1. Al2NP (11-20) [No. 160], 5.2 Å film: PBE+D3 (remark: doubtful: it includes the strain energy of another functional's geometry) surface energy 0.97 J/m2
2. antifluorite magnesium stannide (111), 3.9 Å film: PET-OMat-S (machine-learned potential) surface energy 0.47 J/m2
3. InGaAlSb3 (11-20) [No. 156], 4.4 Å film: DFT-PBEsol surface energy 0.44 J/m2
4. Sn2CGe [R3m], (11-20) surface, 7.7 Å film: PET-OMat-S (machine-learned potential) surface energy 0.48 J/m2
5. FeNiB2 (010) [No. 38], 4.3 Å film: PET-OMat-S (machine-learned potential) surface energy 2.84 J/m2
6. Cd3S2Se (11-20) [No. 156], 6.4 Å film: PET-MAD-S 1.6 (machine-learned potential) surface energy 0.45 J/m2
7. TaSiC2 (10-10) [No. 186], 11.1 Å film: DFT-PBE surface energy 1.51 J/m2
8. Cd2PI (11-20) [No. 156], 10.9 Å film: DFT-PBE (remark: doubtful: it includes the strain energy of another functional's geometry) surface energy 0.19 J/m2
9. aluminum antimonide (110) [No. 216], 13.2 Å film: SevenNet-l3i5 (machine-learned potential) surface energy 0.47 J/m2
10. TiTaGe2Si2 (100) [No. 5], 4.2 Å film: PET-MAD-S 1.6 (machine-learned potential) surface energy 1.45 J/m2
11. ordered AlAs0.5Sb0.5 (11-20) [No. 160], 8.5 Å film: DFT-PBEsol (remark: doubtful: it includes the strain energy of another functional's geometry) surface energy 0.63 J/m2
12. ordered GaP0.6As0.4 (11-20) [No. 160], 4.0 Å film: r2SCAN+D4 (remark: doubtful: it includes the strain energy of another functional's geometry) surface energy 0.74 J/m2
13. 2H-copper scandium oxide (11-20) [No. 194], 8.1 Å film: PET-OMAD-S (machine-learned potential) surface energy 1.11 J/m2
14. orthorhombic indium monosulfide (001), 3.9 Å film: DFT-PBEsol surface energy 0.19 J/m2
15. CoCuSi2 (010) [No. 31], 10.4 Å film: DFT-PBE surface energy 1.69 J/m2
16. ordered Sn0.5Si0.5O2 (110) [No. 141], 9.3 Å film: revPBE+D3(BJ) (remark: doubtful: it includes the strain energy of another functional's geometry) surface energy 1.41 J/m2
17. indium monotelluride (101) [No. 140], 8.1 Å film: WC (remark: doubtful: it includes the strain energy of another functional's geometry) surface energy 0.49 J/m2
18. rock-salt CsCl [Fm-3m], (001) surface, 14.2 Å film: PW91 (remark: doubtful: it includes the strain energy of another functional's geometry) surface energy 0.09 J/m2
19. C3Si [R3m], (11-20) surface, 5.7 Å film: PW91 (remark: doubtful: it includes the strain energy of another functional's geometry) surface energy 1.53 J/m2
20. CoFe3 [P4/mmm], (110) surface, 7.9 Å film: PW91 (remark: doubtful: it includes the strain energy of another functional's geometry) surface energy 2.59 J/m2
21. Hf4CN (010) [No. 65], 7.5 Å film: SevenNet-l3i5 (machine-learned potential) surface energy 1.16 J/m2
22. TaW [P2/m], (010) surface, 15.9 Å film: DFT-PBEsol surface energy 3.10 J/m2
23. monoclinic ZrO2 [P21/c], (001) surface, 10.4 Å film: DFT (LDA) (remark: doubtful: it includes the strain energy of another functional's geometry) surface energy 1.80 J/m2; vs experiment: ZrO2 (monoclinic, P21/c): mean surface energy = 3.4 J/m² (surface enthalpy, anhydrous surface, averaged over facets, calorimetry on nanoparticles)
24. HfMoN2 (11-20) [No. 187], 7.4 Å film: PET-OMat-S (machine-learned potential) surface energy 1.83 J/m2
25. ordered Ga0.5Al0.5P (11-20) [No. 156], 9.6 Å film: DFT-PBEsol surface energy 0.85 J/m2
26. AlBN2 (11-20) [No. 156], 8.6 Å film: TPSS (remark: doubtful: it includes the strain energy of another functional's geometry) surface energy 0.96 J/m2
27. FeB-type YNi (010) [No. 62], 6.2 Å film: SevenNet-l3i5 (machine-learned potential) surface energy 0.94 J/m2
28. dhcp cobalt (0001), 4.0 Å film: WC (remark: doubtful: it includes the strain energy of another functional's geometry) surface energy 2.41 J/m2; vs experiment: Co (Fm-3m): mean surface energy = 2.282 J/m² (high temperature, near melting point)
29. ordered Ge0.5Si0.5O2 (110) [No. 109], 8.6 Å film: MACE-MPA-0 (machine-learned potential) surface energy 0.93 J/m2
30. RuRhAgAl (110) [No. 216], 6.6 Å film: DFT-PBE surface energy 1.55 J/m2
31. W5Mo (010) [No. 65], 4.5 Å film: EAM (force field) surface energy 2.49 J/m2
32. InGa2Al2As5 (010) [No. 8], 6.2 Å film: PBE+D3(BJ) (remark: doubtful: it includes the strain energy of another functional's geometry) surface energy 0.85 J/m2